{"compound": "tetragonal Y2Pd4InSn3", "space_group": "P-4m2", "method": "r2SCAN", "worst-axis resistivity scaling figure of merit ρ0 × λ [×10⁻¹⁶ Ω m²]": 16.4}
{"compound": "Sr2Au4Al3Sn", "space_group": "P-4m2", "method": "r2SCAN", "Sn 5p orbital occupancy per atom": 3.1, "band center ε_5p − EF of occupied Sn states [eV]": -3.30}
{"compound": "tetragonal CuIn4", "space_group": "P4/mmm", "method": "r2SCAN", "worst-axis resistivity scaling figure of merit ρ0 × λ [×10⁻¹⁶ Ω m²]": 10.4}
{"compound": "NbPd12Sn3", "space_group": "P4/mmm", "method": "r2SCAN", "Nb 4d contribution to N(EF) in states per eV per Nb atom": 0.46, "Pd 4d contribution to N(EF) in states per eV per Pd atom": 0.12, "Sn 5s contribution to N(EF) in states per eV per Sn atom": 0.007, "Sn 5p contribution to N(EF) in states per eV per Sn atom": 0.28}